Calculated properties

According to r2SCAN meta-GGA, the Ta2Cu (211) surface [I4/mcm, #140] has a work function φ of 4.49 eV. According to r2SCAN meta-GGA, the Zr2Zn3Al (01-15) surface [R-3m, #166] has a work function φ of 3.96 eV. At the r2SCAN meta-GGA level, the LiNi4Al3 (104) surface [P4/mmm, #123] (spin-unpolarized) shows a work function φ of 4.51 eV. According to r2SCAN meta-GGA, the W11Al4 (001) surface [P-1, #2] has a work function φ of 4.44 eV. According to r2SCAN meta-GGA, the MgPtCd (21-30) surface [P6_3/mmc, #194] has a work function φ of 3.96 eV. At the r2SCAN meta-GGA level, the (510) surface of Pd3Pb2As [Cmc21] shows a work function φ of 4.16 eV. According to r2SCAN meta-GGA, the L21 Ni2HfGa (110) surface (spin-unpolarized) has a work function φ of 4.12 eV. According to r2SCAN meta-GGA, the HfTi2Ge (131) surface [Cmcm, #63] has a work function φ of 4.30 eV. At the r2SCAN meta-GGA level, the (116) surface of ZrFe2Si2 [I4/mmm] shows a work function φ of 4.31 eV. According to r2SCAN meta-GGA, the (011) surface of Ti3AlN [Cmcm] has a work function φ of 3.84 eV. According to r2SCAN meta-GGA, the KPt5 (11-20) surface [P6/mmm, #191] has a work function φ of 4.33 eV. At the DFT (PBEsol) level, the LaOsGe3 (100) surface [I4mm, #107] shows a work function φ of 4.18 eV. According to r2SCAN meta-GGA, the MoIr5 (131) surface [Cmmm, #65] has a work function φ of 5.34 eV. At the DFT (PBEsol) level, the orthorhombic CaNbO3 (121) surface shows a work function φ of 2.91 eV. According to r2SCAN meta-GGA, the Rh3Pb7 (211) surface [Im-3m, #229] has a work function φ of 3.94 eV. At the r2SCAN meta-GGA level, the CoNiGa2 (102) surface [P4/mmm, #123] shows a work function φ of 4.71 eV.